{"formula": "CsTiTa2W8Si22N44", "sg": "No. 6", "xc": "r2SCAN meta-GGA", "mean atomic volume [Å³/atom]": 13.4}
{"formula": "GeSi7", "sg": "I-42m", "case": "(114) surface", "xc": "r²SCAN+rVV10", "remark": "may be polar", "E_surf [J/m^2]": 1.67}
{"formula": "Li4Ca3Si2N6", "sg": "P-1", "xc": "HSE06 hybrid DFT", "calculated smallest direct gap [eV]": 4.14}
{"formula": "Fe4B", "sg": "P-421c", "case": "(201) surface", "xc": "r2SCAN meta-GGA", "E_surf [J/m^2]": 2.30}
{"formula": "BaC2O2N2", "sg": "R-3c", "xc": "r2SCAN meta-GGA", "magnetization M [μB/atom]": 0.00}
{"formula": "Zr3Ir3SiP2", "sg": "Pnma", "case": "interstitial H", "xc": "r2SCAN meta-GGA", "H–host binding energy for a single guest atom [eV]": -0.13, "relaxation volume of one H interstitial [Å3]": 1.6, "change in total magnetic moment of the cell on adding one H atom [Bohr magnetons]": 0.00}
{"formula": "K2HfSi3O9", "sg": "No. 176", "xc": "HSE06 hybrid DFT", "calculated E_g [eV]": 6.58}
{"formula": "orthorhombic inverse perovskite Sr3SiO (100) surface", "xc": "r2SCAN meta-GGA", "E_surf [J/m^2]": 0.64}
{"formula": "KNa(HNO3)4(NO3)2", "sg": "P1", "xc": "r²SCAN+rVV10", "ρ [g cm⁻³]": 2.14, "energy above the lowest-energy combination of other phases [meV atom⁻¹]": 20, "cohesive energy [eV atom⁻¹]": 3.73}
{"formula": "Mg10Ni5Sc4O21", "sg": "No. 12", "xc": "r²SCAN+U", "rigidity modulus [GPa]": 107, "Young's modulus [GPa]": 264}
{"formula": "Ni3GaSn2", "sg": "No. 191", "xc": "r2SCAN meta-GGA", "ρ [g cm⁻³]": 8.29, "energy above the lowest-energy combination of other phases [meV atom⁻¹]": 42, "cohesive energy [eV atom⁻¹]": 4.12, "electronic density of states at the Fermi level N(E_F) [per eV per atom]": 0.43}
{"formula": "V2TcFe", "sg": "No. 225", "xc": "r²SCAN with the RPA's correction", "RPA-corrected mean E_vac for a set of vacancies [eV]": 2.54}